Simulation summary

amorphous Si3N4 with 4.3×10¹⁴ cm⁻² NH2 and 4.3×10¹⁴ cm⁻² NH, reaction N-H* + Hf(NO3)4 → N-Hf(NO3)3* + HNO3 at a full inhibitor layer of acetic acid (bound by AcOH + NH2* → C2H3O2* + NH3; 4.3 per nm²), supercell area of 1.16 nm² by rev-vdW-DF2//r²SCAN+rVV10 (remark: not checked against measurements; its edge-sharing tetrahedra may be unusually reactive; one patch of a glass that a learned potential made; the slab has a lower form) → reaction energy (from the separated reactants to the adsorbed products) 0.82 eV, reaction energy (from the separated reactants to the separated products) 0.79 eV
amorphous In-Ga-Zn oxide (In:Ga:Zn = 1:3:6), Ga atom (bonded to 4 O; 3.97 Å from the defect) at an O vacancy holding one H (charge -1; as H on metal; the missing O was bonded to 1 Ga and 3 Zn; nearest metals Ga at 1.7 Å, Zn at 2.0 Å, Zn at 2.7 Å, Zn at 3.1 Å and Zn at 3.2 Å) by DFT-r2SCAN (remark: such values missed their lab check; a learned potential made the glass; it may ionize in a larger cell; metals trap two of the electrons, and in HSE06 such forms are almost never as stable as charge +1) → quadrupole coupling C_Q of ⁷¹Ga 20.6 MHz, field-gradient asymmetry η 0.43
Ir(CO)3* → Ir(CO)2* + CO* step on the Si-terminated IrSi(011) surface, indexed with b < a < c by rev-vdW-DF2 (remark: this method puts whole depositions too far uphill) → reaction energy (each species adsorbed separately) -0.39 eV
gas-phase ion-pair formation e⁻ + AsH2(NMe2) → AsH(NMe2)⁺ + H⁻ + e⁻ by PBE0-D3(BJ)//ωB97X-D3(BJ) (remark: not checked against measurements) → thermochemical threshold energy at 0 K 8.98 eV
SnCl4 adsorbed on Cl-terminated Si(100)-(2×1) with one Cl per dimer atom, associative (non-dissociative) adsorption at 0.85 nm⁻² by r²SCAN+rVV10 → deformation energy of the surface 0.00 eV, deformation energy of the adsorbate 0.00 eV, interaction energy of the deformed adsorbate and surface -0.33 eV, nonlocal dispersion term of the adsorption energy -0.25 eV, zero-point energy change on adsorption 0.01 eV, highest harmonic wavenumber of the adsorbate 397 cm-1
C2H4(a) → CH2CH(a) + H(a) on the Rh(111) facet by rev-vdW-DF2 → C-H distance in the transition state (breaking bond) 1.61 Å, magnitude of the transition state's imaginary frequency (rigid slab) 762 cm-1, net Bader charge on the adsorbate in the transition state -0.16 e, zero-point correction to the forward barrier -0.17 eV
dissociative (e,2e) reaction of gas-phase TeHBr leading to neutral TeBr and the H⁺ ion by ωB97M-V//ωB97X-D3(BJ) (remark: not checked against measurements) → thermochemical threshold energy at 0 K 15.97 eV
gaseous InH2(SiMe3), name: dihydrido(trimethylsilyl)indium by ωB97M-V//ωB97X-D3(BJ) (remark: not checked against measurements) → vertical ionization energy 8.60 eV, adiabatic ionization energy (the cation is in loosely held pieces) 6.69 eV, vertical electron affinity 0.41 eV, adiabatic electron affinity 0.67 eV, anion vertical detachment energy 1.21 eV